{"compound": "3C-carborundum", "space_group": "F-43m", "system": "Ca_{Si}, charge state -1, 1 unpaired electron, free-carrier scattering neglected, defect concentration 1 × 10²⁰ cm⁻³", "method": "r²SCAN + T-matrix and Boltzmann transport", "remark": "this method missed its lab check on dopants that give free carriers; the defect's scattering is probably a little low; leaves out scattering by the defect's spin or reorientation", "mean phonon-defect scattering rate from the force-constant change alone (2 THz) [ns⁻¹]": 0.49, "mean phonon-defect scattering rate from the force-constant change alone (3 THz) [ns⁻¹]": 3.2, "mean phonon-defect scattering rate from the force-constant change alone (4 THz) [ns⁻¹]": 20, "mean phonon-defect scattering rate from the force-constant change alone (6 THz) [ns⁻¹]": 290, "mean phonon-defect scattering rate from the force-constant change alone (8 THz) [ns⁻¹]": 130, "mean phonon-defect scattering rate from the force-constant change alone (12 THz) [ns⁻¹]": 63}
{"compound": "diamond (carbon)", "system": "O_{C}, charge state -2, free-carrier scattering neglected, defect concentration 1 × 10²⁰ cm⁻³", "method": "r²SCAN + T-matrix and Boltzmann transport", "remark": "this method missed its lab check on dopants that give free carriers", "mean phonon-defect scattering rate from the force-constant change alone (4 THz) [ns⁻¹]": 0.48, "mean phonon-defect scattering rate from the force-constant change alone (6 THz) [ns⁻¹]": 3.0, "mean phonon-defect scattering rate from the force-constant change alone (8 THz) [ns⁻¹]": 16, "mean phonon-defect scattering rate from the force-constant change alone (12 THz) [ns⁻¹]": 140, "mean phonon-defect scattering rate from the force-constant change alone (16 THz) [ns⁻¹]": 160, "mean phonon-defect scattering rate from the force-constant change alone (24 THz) [ns⁻¹]": 110}